DFT results

gas-phase reaction SnCl₂ + H₂O₂ → Sn(OOH)Cl + HCl; ωB97X-D3(BJ); length of the first reactant's tin–chlorine bond undergoing reaction 2.35 Å; Mayer bond order (MBO) of the reactive Sn–Cl bond in the first reactant 1.01; first reactant's Hirshfeld charge on tin 0.49 e; H–O interatomic distance for the bond undergoing reaction in the second reactant 0.97 Å; Mayer bond index for the H-O bond that reacts in the second reactant 0.98